HSE06 on r²SCAN geometries predicts that a Ga atom (with a share of the trapped electrons; neighbours O at 1.86, 1.93 and 1.95 Å; nearest metal In at 2.69 Å; 2.95 Å from the defect) at interstitial H (charge -1; as a hydroxyl; nearest metals In at 2.4 Å, In at 2.5 Å, In at 2.9 Å, Ga at 2.9 Å and Ga at 3.3 Å) in In-Ga-Zn oxide (amorphous, 3:1:1 metal atomic ratio) (remark: such values missed their lab check; a learned potential made the glass; metals trap two of the electrons, and in HSE06 such forms are almost never as stable as charge +1) has a ⁷¹Ga quadrupolar coupling constant C_Q of -12.9 MHz and a quadrupolar asymmetry of 0.30. r2SCAN gives a Ga atom (bonded to 5 O; to 6 O without the defect; 2.32 Å from the defect) at an O vacancy holding two H (charge 0; as two H on metals; the missing O was bonded to 2 In, 1 Ga and 1 Zn; nearest metals In at 2.1 Å, Zn at 2.2 Å, Ga at 2.3 Å, In at 2.6 Å and Zn at 3.0 Å) in am-InGaZnO$_4$ (remark: such values missed their lab check; a learned potential made the glass) a ⁷¹Ga quadrupolar coupling constant C_Q of 20.9 MHz and a quadrupolar asymmetry of 0.39. HSE06 on r²SCAN geometries gives a Ga atom (bonded to 6 O at 1.92 to 2.32 Å) in a-In-Ga-O (cation ratio In:Ga = 1:5) (no defects, quench #2) (remark: such values missed their lab check; a learned potential made the glass) a ⁷¹Ga quadrupolar coupling constant C_Q of -9.8 MHz. LAK on r²SCAN geometries predicts that a Ga atom (bonded to 4 O; 3.69 Å from the defect) at an O vacancy holding two H (charge +2; as one H on metal and a hydroxyl; the missing O was bonded to 2 In, 1 Ga and 1 Zn; nearest metals Ga at 1.7 Å, In at 2.2 Å, Zn at 2.6 Å, In at 2.7 Å and Ga at 3.7 Å) in In-Ga-Zn oxide (amorphous, 1:3:2 metal atomic ratio) (remark: such values missed their lab check; a learned potential made the glass) has a ⁷¹Ga quadrupolar coupling constant C_Q of -18.5 MHz. r2SCAN predicts that a Ga atom (bonded to 4 O; 3.39 Å from the defect) at interstitial H (charge -1; as H on metal; nearest metals In at 1.8 Å, Ga at 2.1 Å, Ga at 3.1 Å, Ga at 3.4 Å and Ga at 3.7 Å) in amorphous In-Ga oxide (In:Ga = 1:2) (remark: such values missed their lab check; a learned potential made the glass; usually not the lowest form at this charge) has a ⁷¹Ga quadrupolar coupling constant C_Q of 6.2 MHz and a quadrupolar asymmetry of 0.17. LAK on r²SCAN geometries predicts that a Ga atom (with a share of the trapped electrons; neighbours O at 1.91, 1.95 and 2.01 Å; nearest metal Ga at 2.45 Å; 1.63 Å from the defect) at an O vacancy holding one H (charge -1; as H on metal; the missing O was bonded to 3 Ga; nearest metals Ga at 1.1 Å, Ga at 1.6 Å, Ga at 2.5 Å, Ga at 3.1 Å and Ga at 3.4 Å) in amorphous Ga2O3 (remark: such values missed their lab check; a learned potential made the glass; metals trap two of the electrons, and in HSE06 such forms are almost never as stable as charge +1) has a ⁷¹Ga quadrupolar coupling constant C_Q of -28.2 MHz and a quadrupolar asymmetry of 0.42. HSE06 on r²SCAN geometries gives a Ga atom (bonded to 4 O; 2.59 Å from the defect) at interstitial H (charge -1; as H on metal; nearest metals In at 2.0 Å, Ga at 2.1 Å, In at 2.2 Å, Ga at 2.6 Å and Ga at 3.0 Å) in In-Ga-Zn oxide (amorphous, 2:2:1 metal atomic ratio) (remark: such values missed their lab check; a learned potential made the glass; usually not the lowest form at this charge) a ⁷¹Ga quadrupolar coupling constant C_Q of -19.2 MHz. r2SCAN predicts that a Ga atom (bonded to 5 O; 3.79 Å from the defect) at an O vacancy (charge +2; the missing O was bonded to 1 In, 1 Ga and 1 Zn; nearest metals In at 2.8 Å, Zn at 2.9 Å, Ga at 3.1 Å, In at 3.3 Å and Ga at 3.5 Å) in In-Ga-Zn oxide (amorphous, 2:3:1 metal atomic ratio) (remark: such values missed their lab check; a learned potential made the glass; includes a lasting rearrangement of the glass) has a ⁷¹Ga quadrupolar coupling constant C_Q of 5.6 MHz and a quadrupolar asymmetry of 0.74. r2SCAN predicts that a Ga atom (bonded to 4 O; 3.85 Å from the defect) at an O vacancy (charge 0; the missing O was bonded to 1 In, 2 Ga and 1 Zn; nearest metals Ga at 1.6 Å, In at 1.7 Å, Ga at 2.1 Å, Zn at 2.5 Å and Zn at 3.6 Å) in In-Ga-Zn oxide (amorphous, 1:2:1 metal atomic ratio) (remark: such values missed their lab check; a learned potential made the glass) has a ⁷¹Ga quadrupolar coupling constant C_Q of -8.8 MHz and a quadrupolar asymmetry of 0.72. r2SCAN predicts that a Ga atom (bonded to 5 O; 3.61 Å from the defect) at an O vacancy holding two H (charge 0; as two H on metals; the missing O was bonded to 1 In and 2 Ga; nearest metals Ga at 1.8 Å, In at 2.1 Å, Ga at 2.9 Å, Ga at 3.0 Å and Ga at 3.3 Å) in a-In-Ga-O (cation ratio In:Ga = 1:1) (remark: such values missed their lab check; a learned potential made the glass; includes a lasting rearrangement of the glass) has a ⁷¹Ga quadrupolar coupling constant C_Q of -9.9 MHz and a quadrupolar asymmetry of 0.35. LAK on r²SCAN geometries predicts that a Ga atom (bonded to 5 O at 1.85 to 2.08 Å) in In-Ga-Zn oxide (amorphous, 1:4:1 metal atomic ratio) (no defects, quench #1) (remark: such values missed their lab check; a learned potential made the glass) has a ⁷¹Ga quadrupolar coupling constant C_Q of -12.9 MHz. LAK on r²SCAN geometries gives a Ga atom (bonded to 4 O; 3.89 Å from the defect) at interstitial H (charge -1; as H on metal; nearest metals Ga at 1.7 Å, Ga at 2.0 Å, Ga at 2.5 Å, Zn at 2.9 Å and Ga at 3.1 Å) in a-Ga-Zn-O (cation ratio Ga:Zn = 5:1) (remark: such values missed their lab check; a learned potential made the glass; usually not the lowest form at this charge) a ⁷¹Ga quadrupolar coupling constant C_Q of -20.9 MHz.